First-principles data

c-silicon, substitutional boron impurity adjacent to a substitutional gallium impurity (B$_\text{Si}$–Ga$_\text{Si}$), charge -1, spin 1/2, about C3v symmetry, nucleus: B with 3 Si at 2.05 Å and 1 Ga at 2.32 Å, part of the defect and with the most spin by r²SCAN on HSE06 geometries (remark: probably depends on the cell's size) → quadrupole coupling eQVzz/h of ¹¹B 1.02 MHz, net spin on the atom (in its Voronoi cell) 0.191 electrons
diamond-cubic germanium, boron–vacancy pair (B$_\text{Ge}$–V$_\text{Ge}$), at the measured lattice, charge 0, spin 1/2, about Cs symmetry, nucleus: B with 3 Ge at 2.08 Å, part of the defect, 4.39 Å from the atom with the most spin by HSE06 (remark: sensitive to the k-mesh) → quadrupole coupling eQVzz/h of ¹¹B 3.55 MHz, field-gradient asymmetry η 0.02, net spin on the atom (in its Voronoi cell) 0.001 electrons
c-boron nitride, nitrogen self-interstitial (N$_\text{i}$), charge 0, spin 1/2, about D2 symmetry, nucleus: B with 4 N at 1.55 to 1.56 Å, 6.03 Å from the atom with the most spin, mean of 4 alike by HSE06 → quadrupole coupling eQVzz/h of ¹¹B 0.08 MHz, net spin on the atom (in its Voronoi cell) 0.001 electrons, net p spin on the atom (in its PAW sphere) 0.001 electrons
beta-Si3N4 (space group P63/m), B on Si's site next to B on Si's site, charge -1, spin 1/2, about Cs symmetry, nucleus: B with 4 N at 1.59 to 1.71 Å, part of the defect, 1.71 Å from the atom with the most spin by r²SCAN on HSE06 geometries → quadrupole coupling eQVzz/h of ¹¹B 0.58 MHz, net spin on the atom (in its Voronoi cell) -0.014 electrons
monoclinic hafnia (space group P2$_{1}$/c), interstitial boron atom (B$_\text{i}$), charge +2, spin 1/2, about C1 symmetry, nucleus: B with 3 O at 1.44 to 1.48 Å and 3 Hf at 2.60 to 2.71 Å, part of the defect and with the most spin by PBEsol on HSE06 geometries (remark: this charge is never the stable one; the sign means little, as η is near 1) → quadrupole coupling eQVzz/h of ¹¹B -0.36 MHz
α-quartz silica, boron-on-silicon substitution adjacent to a gallium-on-silicon substitution (B$_\text{Si}$–Ga$_\text{Si}$), charge -1, spin 1/2, about C1 symmetry, nucleus: B with 4 O at 1.43 to 1.53 Å, part of the defect, 1.53 Å from the atom with the most spin by HSE06 → quadrupole coupling eQVzz/h of ¹¹B 0.98 MHz, field-gradient asymmetry η 0.32, net spin on the atom (in its Voronoi cell) -0.014 electrons, net s spin on the atom (in its PAW sphere) -0.004 electrons, net p spin on the atom (in its PAW sphere) -0.013 electrons
wurtzite gallium nitride, boron-on-gallium substitution adjacent to the gallium vacancy (B$_\text{Ga}$–V$_\text{Ga}$), charge -1, spin 1, about C1 symmetry, nucleus: B with 4 N at 1.60 to 1.66 Å, part of the defect, 1.6 Å from the atom with the most spin by HSE06 → quadrupole coupling eQVzz/h of ¹¹B -0.23 MHz, field-gradient asymmetry η 0.31, net spin on the atom (in its Voronoi cell) -0.012 electrons, net s spin on the atom (in its PAW sphere) -0.005 electrons, net p spin on the atom (in its PAW sphere) -0.015 electrons
zinc blende SiGe, boron-on-silicon substitution adjacent to the silicon vacancy (B$_\text{Si}$–V$_\text{Si}$), an ordered alloy, charge 0, spin 1/2, about Cs symmetry, nucleus: B with 4 Ge at 2.07 to 2.18 Å, part of the defect, 6.01 Å from the atom with the most spin by HSE06 → quadrupole coupling eQVzz/h of ¹¹B 0.53 MHz, field-gradient asymmetry η 0.36, net spin on the atom (in its Voronoi cell) 0.005 electrons, net p spin on the atom (in its PAW sphere) 0.003 electrons
α-quartz germania (space group P3$_{1}$21), boron-on-germanium substitution (B$_\text{Ge}$), charge +1, spin 1, about C1 symmetry, nucleus: B with 4 O at 1.38 to 1.56 Å, part of the defect, 1.56 Å from the atom with the most spin by r²SCAN on HSE06 geometries (remark: a lower, rearranged state exists) → quadrupole coupling eQVzz/h of ¹¹B -1.26 MHz, net spin on the atom (in its Voronoi cell) -0.036 electrons